Calculated properties

We ran DFT (LDA) on zinc-blende gallium mononitride (F-43m) (uniaxial [110] strain of +1.6%, laterally clamped) and found that its effective mass of electrons is 0.15 m_0. When unstrained GaN (zincblende, F-43m) is measured, the electron mass is 0.15 m_e. We ran hybrid DFT (HSE06) on Ca₂Pb₄Se₃S₃ (P2/m) and found that its effective mass of electrons is 0.23 m_0. We ran mTASK on Mg₂Pb₃S₃Se₂ (R-3m) and found that its effective mass of electrons is 0.35 m_0. When Cs₂CuAuCl₂Br₄ (I4/mmm) (uniaxial [100] strain of -3%, laterally clamped) is calculated with DFT-PBEsol, the effective mass of electrons is 0.21 m_0. When BeZn5S4Te2 (P3m1) is calculated with TASK, the effective mass of electrons is 0.25 m_0. When wurtzite magnesium telluride (shear strain of +1.8% between the [1-100] and [11-20] directions) is calculated with HSE03, the effective mass of electrons is 0.18 m_0. When zirconium titanate (I4₁md) (at a pressure of 3 GPa) is calculated with LDA+U, the effective mass of electrons is 1.03 m_0. We ran rSCAN on InAl₄P₄As (I-4) (remark: doubtful) and found that its effective mass of electrons is 0.33 m_0. We ran DFT (r2SCAN) on MgSnH₆ (P312) and found that its effective mass of electrons is 0.27 m_0. We ran DFT-PBEsol on BaSr₂Ti₃O₉ (P-3m1) (+2.4% biaxial strain parallel to (0001), zero out-of-plane strain) and found that its effective mass of electrons is 0.57 m_0. When GaBN2 (P-4m2) (-1% uniaxial strain along [110]) is calculated with vdW-DF2 (remark: doubtful: the result may have an error that comes from the set-up or the analysis), the effective mass of electrons is 0.49 m_0. When La₃CuHfS₇ (P6₃) is calculated with hybrid DFT (HSE06) (remark: doubtful: it relaxed to a cell whose proportions differ from the given one's by over 8%), the effective mass of electrons is 0.72 m_0. When vacancy-ordered double perovskite Rb₂SeBr₆ is calculated with TASK, the effective mass of electrons is 0.57 m_0. We ran DFT-PBEsol on CaPdO₃ (P6₃/mmc) (at a pressure of 12 GPa) and found that its effective mass of electrons is 0.77 m_0. When C₁₂H₁₆NiO₂Se₈ (P-1) (at the lattice parameters of C₁₂H₁₆NiO₂S₈) is calculated with r2SCAN+D3(BJ), the effective mass of electrons is 1.56 m_0. When BaCuPO₄ (I-4) is calculated with PBEsol+D3(BJ), the effective mass of electrons is 0.52 m_0.